DFT results

| Compound | Space group | System | Method | Remark | Result |
|---|---|---|---|---|---|
| tetragonal Ti₄Ag₃AuCd₈ | I4/mmm, #139 | with the lattice vectors of Ti₄Ag₃AuZn₈ | GGA-PBEsol | - | mean nearest-neighbour (NN) spacing 2.748 Å; mean bond length between the Cd site and its 12 nearest neighbours 2.786 Å |
| rhombohedral ZnO | R3m, #160 | (10-10) biaxial strain, ε_∥ = -3%, ε_⊥ = 0 | HSE | - | mean nearest-neighbour (NN) spacing 1.943 Å; minimum first-shell distance around Zn 1.942 Å; distance from Zn to its farthest first-shell neighbor 1.952 Å |
| orthorhombic ordered PbTe₀.₅Se₀.₅ | Ima2, #46 | with the lattice vectors of In₂TeSe | GGA-PBEsol | - | mean nearest-neighbour (NN) spacing 3.055 Å; mean radius of the first coordination shell around the lead site 3.313 Å |
| trigonal In₄Al₂N₃As₃ | P3m1, #156 | with the lattice vectors of In₄Ga₂N₃As₃ | r²SCAN | - | mean nearest-neighbour (NN) spacing 2.268 Å; mean bond length between the Al site and its 4 nearest neighbours 2.342 Å |
| tetragonal Nb₃Ir₂ | P4/mmm, #123 | with the lattice vectors of V₃Ir₂ | r²SCAN | - | mean nearest-neighbour (NN) spacing 2.614 Å; mean radius of the first coordination shell around the niobium site 2.699 Å |
| orthorhombic Fe₃CoPtNi₇ | Pmmm, #47 | (001) biaxial strain, ε_∥ = +1%, ε_⊥ = 0 | GGA-PBEsol | - | mean nearest-neighbour (NN) spacing 2.482 Å; minimum first-shell distance around Fe 2.467 Å; distance from Fe to its farthest first-shell neighbor 2.579 Å |
| triclinic Hg₆TeSe₅ | P1, #1 | with the lattice vectors of Cd₆TeSe₅ | GGA-PBEsol | - | mean nearest-neighbour (NN) spacing 2.559 Å; mean bond length between the Hg site and its 4 nearest neighbours 2.793 Å |
| hexagonal Ti₄CdC₂As | P-6m2, #187 | with the lattice vectors of Hf₄CdC₂As | r²SCAN | - | mean nearest-neighbour (NN) spacing 2.421 Å; mean bond length between the Ti site and its 3 nearest neighbours 2.233 Å |
| tetragonal LaZnAl₂Ga | I4mm, #107 | with the lattice vectors of LaZnAl₂Si | r²SCAN | - | mean nearest-neighbour (NN) spacing 2.637 Å; mean bond length between the Ga site and its 5 nearest neighbours 2.579 Å |
| rhombohedral ordered Si₂.₅Ge₁.₅C | R3m, #160 | sheared by +4.5% between the [11-20] and [1-100] axes | r²SCAN | - | mean nearest-neighbour (NN) spacing 2.089 Å; minimum first-shell distance around C 1.901 Å; distance from C to its farthest first-shell neighbor 2.207 Å |
| Fe3Ni | P2/m | +2% uniaxial strain along [100], other dimensions held | GGA-PBEsol | - | mean nearest-neighbour (NN) spacing 2.421 Å; minimum first-shell distance around Ni 2.433 Å; distance from Ni to its farthest first-shell neighbor 2.471 Å |
| cubic FeIrPtGa | F-43m, #216 | with the lattice vectors of FeIrNiGa | r²SCAN | - | mean nearest-neighbour (NN) spacing 2.554 Å; mean bond length between the Pt site and its 8 nearest neighbours 2.554 Å |
| orthorhombic WRu₂Pt | Amm2, #38 | (001) biaxial strain, ε_∥ = -3%, ε_⊥ = 0 | r²SCAN | - | mean nearest-neighbour (NN) spacing 2.607 Å; minimum first-shell distance around W 2.564 Å; distance from W to its farthest first-shell neighbor 2.887 Å |
| tetragonal ordered Mg₀.₂₅Zn₀.₇₅Pt | I4/mmm, #139 | (100) biaxial strain, ε_∥ = +2.4%, ε_⊥ = 0 | r²SCAN | - | mean nearest-neighbour (NN) spacing 2.694 Å; minimum first-shell distance around Zn 2.677 Å; distance from Zn to its farthest first-shell neighbor 2.910 Å |
| LiCu3ZrTe4 | P-43m | +2.4% shear strain between [001] and [110] | HSE | - | mean nearest-neighbour (NN) spacing 2.682 Å; minimum first-shell distance around Li 2.679 Å; distance from Li to its farthest first-shell neighbor 2.684 Å |
| cubic Ba₂SnTiO₆ | Fm-3m, #225 | with the lattice vectors of Pb₂SnTiO₆ | r²SCAN | - | mean nearest-neighbour (NN) spacing 2.143 Å; mean bond length between the Ba site and its 12 nearest neighbours 2.836 Å |
| AgZnTe2 | I-42d | +3% uniaxial strain along [110], other dimensions held | r²SCAN | - | mean nearest-neighbour (NN) spacing 2.681 Å; minimum first-shell distance around Te 2.653 Å; distance from Te to its farthest first-shell neighbor 2.770 Å |
| cubic In₂MnZnF₆ | Fm-3m, #225 | uniaxial ε_[110] = -3%, ε_⊥ = 0 | GGA-PBEsol | - | mean nearest-neighbour (NN) spacing 2.199 Å; minimum first-shell distance around Zn 2.021 Å; distance from Zn to its farthest first-shell neighbor 2.053 Å |
| In3GaAs2Sb2 | Amm2 | +2% biaxial strain in the (010) plane, other dimensions held | r²SCAN | - | mean nearest-neighbour (NN) spacing 2.668 Å; minimum first-shell distance around In 2.673 Å; distance from In to its farthest first-shell neighbor 2.840 Å |
| Re3Pt | Pm-3m | on the lattice of Mn3Pt | GGA-PBEsol | - | mean nearest-neighbour (NN) spacing 2.545 Å; mean bond length between the Re site and its 12 nearest neighbours 2.545 Å |
| monoclinic Ba₂SnTe₃ | C2/c, #15 | (001) biaxial strain, ε_∥ = +1.5%, ε_⊥ = 0 | HSE | - | mean nearest-neighbour (NN) spacing 3.250 Å; minimum first-shell distance around Ba 3.475 Å; distance from Ba to its farthest first-shell neighbor 3.555 Å |
| tetragonal BaLuCuFeO₅ | P4mm, #99 | uniaxial ε_[110] = +1.5%, ε_⊥ = 0 | r²SCAN | not the ground state | mean nearest-neighbour (NN) spacing 2.070 Å; minimum first-shell distance around Cu 1.945 Å; distance from Cu to its farthest first-shell neighbor 1.945 Å |
| zinc-blende InSb | F-43m | +1.6% biaxial strain in the (110) plane, other dimensions held | r²SCAN | - | mean nearest-neighbour (NN) spacing 2.865 Å; minimum first-shell distance around Sb 2.865 Å; distance from Sb to its farthest first-shell neighbor 2.876 Å |
| tetragonal MnFe₂MgN | P4/mmm, #123 | (001) biaxial strain, ε_∥ = +2%, ε_⊥ = 0 | GGA-PBEsol | - | mean nearest-neighbour (NN) spacing 2.057 Å; minimum first-shell distance around Mg 2.687 Å; distance from Mg to its farthest first-shell neighbor 2.728 Å |